Crystal & Case & Theory & Remark & Ru 3d5/2 core-level binding energy (CLBE, Fermi-level reference, aligned to one measured peak) [eV] & Ru 3d5/2 core-level shift with respect to the substrate line [eV] \\
\hline
bare Ru(0001) & surface Ru atom (bonded to 9 Ru, and to N of the adsorbate; level with the adsorbate-free surface's top heavy atom) beside intact adsorbed pyridine, coverage 0.99 per nm² & PBEsol ΔSCF on r²SCAN+rVV10 geometries & its lab check passed, but had no case like this & 279.89 & -0.11 \\